Simulation summary

With r2SCAN meta-GGA, we obtain for HgSbP(011) in I2_12_12_1, no. 24 a surface energy per unit area of 0.30 J/m^2.
With r²SCAN+rVV10, we obtain for In3Te2 in R-3m a ρ of 6.57 g/cc, an energy relative to competing phases of 15 meV atom⁻¹, an E_coh of 2.91 eV atom⁻¹ and a DOS at EF of 0.34 per eV per atom.
With r2SCAN meta-GGA, we obtain for Ba6Y2Al4O15 in P2/c, no. 13 a magnetic moment per atom of 0.00 μ_B/atom.
Calculations on AgSc5S8 in F-43m with r2SCAN meta-GGA yield a formation energy from the elements of -1.95 eV atom⁻¹.
Calculations on CaIr3Si2(101) in Imma, no. 74 (another cut) with r2SCAN meta-GGA yield a surface energy per unit area of 1.78 J/m^2.
With r²SCAN+rVV10, we obtain for Tl2BiSbTe4 in P2/m, no. 10 a ρ of 7.63 g/cc, an energy relative to competing phases of 2 meV atom⁻¹ and an E_coh of 2.80 eV atom⁻¹.
With r2SCAN meta-GGA, we obtain for the (152) surface of Zn4MnSe4S in Imm2 a surface energy per unit area of 0.47 J/m^2.
With r²SCAN+rVV10, we obtain for Ni3IrTe8 in C2/m, no. 12 a magnetic moment per atom of 0.00 μ_B/atom.
Calculations on Zr3TiFe8(11-23) in R3m, no. 160 with r2SCAN meta-GGA yield a surface energy per unit area of 2.54 J/m^2.
Calculations on Sr2GaNbO6 in I4/m with r2SCAN meta-GGA yield a magnetic moment per atom of 0.00 μ_B/atom.
With r²SCAN+rVV10, we obtain for Ba2IrO5 in Pnma, no. 62 a modulus of rigidity of 52 GPa and a Young's modulus (Y) of 133 GPa.
Calculations on the (2-21) surface of ZrWO4 in P-1 with r2SCAN meta-GGA yield a surface energy per unit area of 1.48 J/m^2.
With r²SCAN+DMFT at 600 K with a fixed double counting, paramagnetic, we obtain for ThFe4B in P6/mmm, no. 191 (double counting: fixed, kelvin: 600) a DMFT spectral gap in the paramagnetic state of 0.0 eV, a DMFT long-time local moment along one axis in the paramagnetic state, maximum over sites of 1.56 μ_B and a largest equal-time local moment along one axis in DMFT of 2.24 μ_B.
With HSE06 hybrid DFT, we obtain for In3VO6 in Ia-3, no. 206 a volume per atom of 12.3 Å3/atom.
With HSE06+D3, we obtain for Hg5Te4S in R3m, no. 160 a formation energy from the elements of -0.18 eV atom⁻¹.
With r2SCAN meta-GGA, we obtain for NaCo4As12 in Im-3, no. 204 a ρ of 6.81 g/cc, an energy relative to competing phases of 15 meV atom⁻¹, an E_coh of 3.48 eV atom⁻¹ and a DOS at EF of 0.32 per eV per atom.